Calculated properties

C24H32CuN4O6 [P-1], (111) surface, ending in H over half a plane of H, C (out of CH), C (out of CH), H, half a plane of C, C, H, H (out of CH), H (out of CH), C, CO, half a plane of H and C2H3ON, from the bulk band edges
functional: HSE06 hybrid DFT
ionization energy: 6.3 eV